Computed values

At the r2SCAN+U+rVV10 level, RbMnSeCl6 (P1) shows a mean Bader atomic volume of rubidium of 28.1 Å3, a mean Bader atomic volume of manganese of 11.3 Å3, a mean Bader atomic volume of selenium of 23.0 Å3 and a mean Bader atomic volume of chlorine of 31.0 Å3.
At the r2SCAN level, Ba2BiSbO6 (R-3) shows a mean Bader atomic volume of barium of 23.3 Å3, a mean Bader atomic volume of bismuth of 16.3 Å3, a mean Bader atomic volume of antimony of 9.0 Å3 and a mean Bader atomic volume of oxygen of 14.2 Å3.
At the r2SCAN level, RaGa(BO3)F2 (P63/m) shows a mean Bader atomic volume of radium of 26.0 Å3, a mean Bader atomic volume of gallium of 7.6 Å3, a mean Bader atomic volume of boron of 1.5 Å3, a mean Bader atomic volume of oxygen of 14.1 Å3 and a mean Bader atomic volume of fluorine of 13.7 Å3.
According to r2SCAN+rVV10, (NO2)2(S3O10) (Cc) has a mean Bader atomic volume of nitrogen of 6.1 Å3, a mean Bader atomic volume of sulfur of 4.0 Å3 and a mean Bader atomic volume of oxygen of 15.6 Å3.
According to r2SCAN+rVV10, La7BiS5 (Cmcm) has a mean Bader atomic volume of lanthanum of 25.1 Å3, a mean Bader atomic volume of bismuth of 45.2 Å3 and a mean Bader atomic volume of sulfur of 28.0 Å3.
At the r2SCAN level, Zr3Ru2Ag (P4/mmm) shows a mean Bader atomic volume of zirconium of 14.1 Å3, a mean Bader atomic volume of ruthenium of 22.2 Å3 and a mean Bader atomic volume of silver of 23.1 Å3.
At the r2SCAN level, Nb2CoNi3 (P63/mmc) shows a mean Bader atomic volume of niobium of 14.2 Å3, a mean Bader atomic volume of cobalt of 12.1 Å3 and a mean Bader atomic volume of nickel of 12.1 Å3.
According to r2SCAN+rVV10, Cd4GeSe6 (Cc) has a mean Bader atomic volume of cadmium of 20.8 Å3, a mean Bader atomic volume of germanium of 14.5 Å3 and a mean Bader atomic volume of selenium of 32.1 Å3.
According to r2SCAN, La2Pd4CuSn3 (P-4m2) has a mean Bader atomic volume of lanthanum of 23.2 Å3, a mean Bader atomic volume of palladium of 22.3 Å3, a mean Bader atomic volume of copper of 16.0 Å3 and a mean Bader atomic volume of tin of 22.1 Å3.
According to r2SCAN, Y2FeNiAl4 (Amm2) has a mean Bader atomic volume of yttrium of 16.2 Å3, a mean Bader atomic volume of iron of 26.8 Å3, a mean Bader atomic volume of nickel of 26.6 Å3 and a mean Bader atomic volume of aluminum of 14.7 Å3.
According to r2SCAN+U, BaMn3O6 (C2/m) has a mean Bader atomic volume of barium of 21.5 Å3, a mean Bader atomic volume of manganese of 7.5 Å3 and a mean Bader atomic volume of oxygen of 12.2 Å3.
At the r2SCAN level, ScPd2Sb (Fm-3m) shows a mean Bader atomic volume of scandium of 10.6 Å3, a mean Bader atomic volume of palladium of 19.3 Å3 and a mean Bader atomic volume of antimony of 21.5 Å3.
At the r2SCAN level, Sr8Rh3NbO16 (I-42m) shows a mean Bader atomic volume of strontium of 16.5 Å3, a mean Bader atomic volume of rhodium of 10.7 Å3, a mean Bader atomic volume of niobium of 8.6 Å3 and a mean Bader atomic volume of oxygen of 13.5 Å3.
According to r2SCAN+rVV10, Sn3Bi2Sb6 (R-3m) has a mean Bader atomic volume of tin of 26.7 Å3, a mean Bader atomic volume of bismuth of 33.4 Å3 and a mean Bader atomic volume of antimony of 31.8 Å3.
According to r2SCAN+rVV10, K2MnU2Se6 (C2/m) has a mean Bader atomic volume of potassium of 22.2 Å3, a mean Bader atomic volume of manganese of 13.3 Å3, a mean Bader atomic volume of uranium of 20.7 Å3 and a mean Bader atomic volume of selenium of 37.4 Å3.
According to r2SCAN, NbRh (P4/mmm) has a mean Bader atomic volume of niobium of 13.6 Å3 and a mean Bader atomic volume of rhodium of 17.7 Å3.
At the r2SCAN level, MgRu2Al2 (P4/mbm) shows a mean Bader atomic volume of magnesium of 5.6 Å3, a mean Bader atomic volume of ruthenium of 26.7 Å3 and a mean Bader atomic volume of aluminum of 7.0 Å3.
At the r2SCAN level, Ag8Au4Ge (Pm) shows a mean Bader atomic volume of silver of 16.7 Å3, a mean Bader atomic volume of gold of 19.9 Å3 and a mean Bader atomic volume of germanium of 16.4 Å3.
At the r2SCAN level, Y3RhIr2Zn2In (Amm2) shows a mean Bader atomic volume of yttrium of 14.9 Å3, a mean Bader atomic volume of rhodium of 22.7 Å3, a mean Bader atomic volume of iridium of 28.2 Å3, a mean Bader atomic volume of zinc of 16.3 Å3 and a mean Bader atomic volume of indium of 20.4 Å3.
At the r2SCAN+rVV10 level, Ca2HfSe4 (Pbam) shows a mean Bader atomic volume of calcium of 14.1 Å3, a mean Bader atomic volume of hafnium of 13.4 Å3 and a mean Bader atomic volume of selenium of 34.2 Å3.
According to r2SCAN+rVV10, FrGdMnSe3 (Cmcm) has a mean Bader atomic volume of francium of 42.3 Å3, a mean Bader atomic volume of gadolinium of 17.4 Å3, a mean Bader atomic volume of manganese of 14.4 Å3 and a mean Bader atomic volume of selenium of 38.0 Å3.
According to r2SCAN, CoPt6Cu (P4/mmm) has a mean Bader atomic volume of cobalt of 9.6 Å3, a mean Bader atomic volume of platinum of 16.0 Å3 and a mean Bader atomic volume of copper of 9.9 Å3.
At the r2SCAN level, CuSb2S4 (Fd-3m) shows a mean Bader atomic volume of copper of 14.0 Å3, a mean Bader atomic volume of antimony of 19.1 Å3 and a mean Bader atomic volume of sulfur of 25.9 Å3.
According to r2SCAN, Ag3Zn2Ga6 (R-3m) has a mean Bader atomic volume of silver of 18.2 Å3, a mean Bader atomic volume of zinc of 15.1 Å3 and a mean Bader atomic volume of gallium of 16.6 Å3.